First-principles data

anti-CdCl2-type Cs2O (R-3m), gap: HSE06, wavelength: 589, thickness: 500 by PBE with spin-orbit coupling, by independent particles and with the shift to HSE06's gap, at 589 nm => n(589 nm) with SOC (for ħω < direct E_g) 2.20, refractive-index anisotropy Δn at 589 nm (when below the direct energy gap, including spin-orbit effects) 0.009